{"formula": "Ca3MgC6", "sg": "Pm", "xc": "r2SCAN", "remark": "doubtful: the cell and its end members may not have kept one structure", "energy of mixing from Mg2C3 and Ca2C3 in the Pnnm structure [meV/atom]": 16.79}